SnSi in P1, triclinic
functional: MACE-MPA-0 (machine-learned potential)
remark: doubtful
mixing energy relative to Si and Sn in the R-3 structure: 143.2 meV/atom